DFT results

[ωB97M-V//r²SCAN+rVV10] NiCl2 surface with (10-14) orientation, reaction Ni* + 2 Cl* + NH3(g) → Ni vacancy + NiCl(NH2)(g) + HCl(g) at a top Ni atom (originally bonded to 5 Cl), 1.44 nm² cell (remark: r2SCAN+rVV10 missed its lab check on which materials etch): overall reaction energy, normalised to the number of atoms removed = 4.44 eV
[ωB97M-V//r²SCAN+rVV10] solid CoCl2 (space group R-3m), etch reaction CoCl2(s) + 2 HBr(g) → CoBr2(g) + 2 HCl(g) (remark: only r2SCAN+rVV10 has a lab check's verdict): overall reaction energy, normalised to the number of atoms removed = 2.12 eV
[r²SCAN+rVV10] fluorinated β-Ga2O3 (010) surface with an F coverage of 11.6 nm⁻², reaction Ga* + 3 F* + 2 C2H6(g) → Ga vacancy + GaF(C2H5)2(g) + 2 HF(g) at a top Ga atom (originally bonded to 3 F and 2 O), 1.37 nm² cell (remark: this method missed its lab check on which materials etch; the surface is metastable, as it has a lower form): overall reaction energy, normalised to the number of atoms removed = 6.72 eV
[r²SCAN+rVV10] MgCl2 surface with (10-14) orientation, reaction Mg* + 2 Cl* + 2 CH3OH(g) → Mg vacancy + Mg(OCH3)2(g) + 2 HCl(g) at a top Mg atom (originally bonded to 5 Cl), 1.56 nm² cell (remark: this method missed its lab check on which materials etch): overall reaction energy, normalised to the number of atoms removed = 5.15 eV
[HSE06-D3(BJ)//r²SCAN+rVV10] a-Al2O3 surface, F surface density 7.2 nm⁻², reaction Al* + 3 F* + 3 SiBr4(g) → Al vacancy + AlBr3(g) + 3 SiFBr3(g) at a top Al atom (originally bonded to 2 O and 2 F), 1.11 nm² cell (remark: r2SCAN+rVV10 missed its lab check on which materials etch; one patch of a glass that a learned potential made; the surface is metastable, as it has a lower form): overall reaction energy, normalised to the number of atoms removed = 2.39 eV
[r²SCAN+rVV10] bulk HfF4 (space group C2/c), etch reaction HfF4(s) + H2(g) → HfHF3(g) + HF(g): overall reaction energy, normalised to the number of atoms removed = 4.88 eV
[rev-vdW-DF2//r²SCAN+rVV10] elemental Cu in bulk form (space group Fm-3m), etch reaction Cu(s) + HI(g) + PMe3(g) → CuI(PMe3)(g) + 0.5 H2(g) (remark: only r2SCAN+rVV10 has a lab check's verdict): overall reaction energy, normalised to the number of atoms removed = -0.54 eV
[HSE06-D3(BJ)//r²SCAN+rVV10] clean In2O3(111) surface of the bixbyite phase, reaction In* + 3 HCl(g) + DME(g) → In vacancy holding 3 H + InCl3(DME)(g) (DME = 1,2-dimethoxyethane) at a top In atom (originally bonded to 5 O), 1.78 nm² cell (remark: not checked against measurements; the last uptake includes an O atom's return to its site): overall reaction energy, normalised to the number of atoms removed = -2.59 eV
[ωB97M-V//r²SCAN+rVV10] fluorinated monoclinic HfO2(-111), with 18.3 F per nm², reaction Hf* + 4 F* + HCOOH(g) → Hf vacancy + HfF3(HCOO)(g) + HF(g) at a top Hf atom (originally bonded to already come out onto the surface, 6.3 Å from its site, and has 6 F), in a rebuilt form of the surface, 1.31 nm² cell (remark: r2SCAN+rVV10 missed its lab check on which materials etch; the surface has many rebuilt forms, and lower ones may exist; the surface is metastable, as it has a lower form): overall reaction energy, normalised to the number of atoms removed = 3.10 eV
[rev-vdW-DF2//r²SCAN+rVV10] (0001) surface of cobalt with one adatom, reaction Co* + 4 CO(g) → Co(CO)4(g) at the added Co atom (originally bonded to 3 Co), 1.31 nm² cell (remark: not checked against measurements): overall reaction energy, normalised to the number of atoms removed = -3.37 eV
[HSE06-D3(BJ)//r²SCAN+rVV10] LaF3 surface with (0001) orientation, reaction La* + 3 F* + H2(g) → La vacancy + LaHF2(g) + HF(g) at a top La atom (originally bonded to 9 F), 1.33 nm² cell (remark: r2SCAN+rVV10 missed its lab check on which materials etch): overall reaction energy, normalised to the number of atoms removed = 8.20 eV
[RPBE//r²SCAN+rVV10] (100) face of β-ZrF4, reaction Zr* + 4 F* + CH3OH(g) → Zr vacancy + ZrF3(OCH3)(g) + HF(g) at a top Zr atom (originally bonded to 6 F), 1.54 nm² cell (remark: r2SCAN+rVV10 missed its lab check on which materials etch): overall reaction energy, normalised to the number of atoms removed = 1.07 eV
[HSE06-D3(BJ)//r²SCAN+rVV10] amorphous AlOF (a-AlOF), reaction Al* + 3 F* + 2 Al(CH3)3(g) → Al vacancy + 3 AlF(CH3)2(g) at a top Al atom (originally bonded to 4 F and 2 O), in a rebuilt form of the surface, 1.39 nm² cell (remark: r2SCAN+rVV10 missed its lab check on which materials etch; one site of one small amorphous model): overall reaction energy, normalised to the number of atoms removed = 4.73 eV
[rev-vdW-DF2//r²SCAN+rVV10] α-AlF3(01-12) at its fivefold site, reaction Al* + 3 F* + 2 NH3(g) → Al vacancy + AlF(NH2)2(g) + 2 HF(g) at a top Al atom (originally bonded to 5 F), 1.92 nm² cell (remark: r2SCAN+rVV10 missed its lab check on which materials etch): overall reaction energy, normalised to the number of atoms removed = 6.58 eV
[rev-vdW-DF2//r²SCAN+rVV10] solid MnCl2 (space group R-3m), etch reaction MnCl2(s) + 2 pyridine(g) → MnCl2(py)2(g) (py = pyridine) (remark: only r2SCAN+rVV10 has a lab check's verdict): overall reaction energy, normalised to the number of atoms removed = -0.25 eV
[r²SCAN+rVV10] solid YF3 (space group Pnma), etch reaction YF3(s) + pyridine(g) → YF3(py)(g) (py = pyridine): overall reaction energy, normalised to the number of atoms removed = 3.34 eV
[r²SCAN+rVV10] (100) facet of δ-ZnCl2, reaction Zn* + 2 Cl* + en(g) → Zn vacancy + ZnCl2(en)(g) (en = ethylenediamine) at a top Zn atom (originally bonded to 4 Cl), 1.82 nm² cell (remark: not checked against measurements): overall reaction energy, normalised to the number of atoms removed = 0.78 eV
[rev-vdW-DF2//r²SCAN+rVV10] solid GaF3 (space group R-3c), etch reaction GaF3(s) + 3 HCOOH(g) → Ga(HCOO)3(g) + 3 HF(g) (remark: only r2SCAN+rVV10 has a lab check's verdict): overall reaction energy, normalised to the number of atoms removed = 1.69 eV
[rev-vdW-DF2//r²SCAN+rVV10] fluorinated wurtzite ZnO(10-10), with 11.9 F per nm², reaction Zn* + 2 F* + 2 Sn(acac)2(g) → Zn vacancy + Zn(acac)2(g) + 2 SnF(acac)(g) at a top Zn atom (originally bonded to 4 F and 1 O), 1.34 nm² cell (remark: r2SCAN+rVV10 missed its lab check on which materials etch; the surface is metastable, as it has a lower form): overall reaction energy, normalised to the number of atoms removed = 0.90 eV
[ωB97M-V//r²SCAN+rVV10] bare bixbyite Y2O3(111), reaction Y* + 3 Hhfac(g) → Y vacancy holding 3 H + Y(hfac)3(g) at a top Y atom (originally bonded to 5 O), 1.94 nm² cell (remark: r2SCAN+rVV10 missed its lab check on which materials etch): overall reaction energy, normalised to the number of atoms removed = -2.15 eV
[rev-vdW-DF2//r²SCAN+rVV10] solid ScF3 (space group Pm-3m), etch reaction ScF3(s) + 2 HCOOH(g) → ScF(HCOO)2(g) + 2 HF(g) (remark: only r2SCAN+rVV10 has a lab check's verdict): overall reaction energy, normalised to the number of atoms removed = 2.94 eV
[HSE06-D3(BJ)//r²SCAN+rVV10] (100) face of β-ZrF4, reaction Zr* + 4 F* + 4 Hacac(g) → Zr vacancy + Zr(acac)4(g) + 4 HF(g) at a top Zr atom (originally bonded to 6 F), 1.54 nm² cell (remark: r2SCAN+rVV10 missed its lab check on which materials etch): overall reaction energy, normalised to the number of atoms removed = 3.27 eV
[HSE06-D3(BJ)//r²SCAN+rVV10] SnF4 surface with (001) orientation, reaction Sn* + 4 F* + Hacac(g) → Sn vacancy + SnF3(acac)(g) + HF(g) at a top Sn atom (originally bonded to 6 F), 1.65 nm² cell (remark: r2SCAN+rVV10 missed its lab check on which materials etch): overall reaction energy, normalised to the number of atoms removed = 3.58 eV
[RPBE//r²SCAN+rVV10] solid PbF2 (space group Fm-3m), etch reaction PbF2(s) + CH3OH(g) → PbF(OCH3)(g) + HF(g) (remark: only r2SCAN+rVV10 has a lab check's verdict): overall reaction energy, normalised to the number of atoms removed = 1.89 eV
[RPBE//r²SCAN+rVV10] InF3 surface with (01-12) orientation, reaction In* + 3 F* + HCOOH(g) → In vacancy + InF2(HCOO)(g) + HF(g) at a top In atom (originally bonded to 6 F), 1.17 nm² cell (remark: r2SCAN+rVV10 missed its lab check on which materials etch): overall reaction energy, normalised to the number of atoms removed = 2.91 eV
[r²SCAN+rVV10] ZnF2(110), reaction Zn* + 2 F* + 2 Hhfac(g) → Zn vacancy + Zn(hfac)2(g) + 2 HF(g) at a top Zn atom (originally bonded to 5 F), 1.65 nm² cell (remark: this method missed its lab check on which materials etch; a structure isn't fully relaxed): overall reaction energy, normalised to the number of atoms removed = 2.70 eV
[ωB97M-V//r²SCAN+rVV10] fluorinated anatase TiO2(101), with 10.3 F per nm², reaction Ti* + 4 F* + 4 Sn(acac)2(g) → Ti vacancy + Ti(acac)4(g) + 4 SnF(acac)(g) at a top Ti atom (originally bonded to 4 O and 2 F), 1.16 nm² cell (remark: r2SCAN+rVV10 missed its lab check on which materials etch): overall reaction energy, normalised to the number of atoms removed = 4.38 eV
[HSE06-D3(BJ)//r²SCAN+rVV10] solid CuCl2 (space group C2/m), etch reaction CuCl2(s) + CO(g) → CuCl2(CO)(g) (remark: only r2SCAN+rVV10 has a lab check's verdict): overall reaction energy, normalised to the number of atoms removed = 1.51 eV
[RPBE//r²SCAN+rVV10] fluorinated monoclinic ZrO2(-111), with 18.0 F per nm², reaction Zr* + 4 F* + 2 NH3(g) → Zr vacancy + ZrF4(NH3)2(g) at a top Zr atom (originally bonded to already come out onto the surface, 6.4 Å from its site, and has 6 F), in a rebuilt form of the surface, 1.33 nm² cell (remark: not checked against measurements; the surface has many rebuilt forms, and lower ones may exist; the surface is metastable, as it has a lower form): overall reaction energy, normalised to the number of atoms removed = -0.24 eV
[rev-vdW-DF2//r²SCAN+rVV10] fluorinated monoclinic ZrO2(-111), with 18.0 F per nm², reaction Zr* + 4 F* + HI(g) → Zr vacancy + ZrF3I(g) + HF(g) at a top Zr atom (originally bonded to already come out onto the surface, 6.4 Å from its site, and has 6 F), in a rebuilt form of the surface, 1.33 nm² cell (remark: r2SCAN+rVV10 missed its lab check on which materials etch; the surface has many rebuilt forms, and lower ones may exist; the surface is metastable, as it has a lower form): overall reaction energy, normalised to the number of atoms removed = 2.38 eV
[ωB97M-V//r²SCAN+rVV10] solid LaCl3 (space group P63/m), etch reaction LaCl3(s) + CO(g) → LaCl3(CO)(g) (remark: only r2SCAN+rVV10 has a lab check's verdict): overall reaction energy, normalised to the number of atoms removed = 3.32 eV
[rev-vdW-DF2//r²SCAN+rVV10] solid Cu2O (space group Pn-3m), etch reaction 1/2 Cu2O(s) + Hacnac(g) → Cu(acnac)(g) + 0.5 H2O(g) (acnac = 4-iminopent-2-en-2-olate) (remark: only r2SCAN+rVV10 has a lab check's verdict): overall reaction energy, normalised to the number of atoms removed = 1.58 eV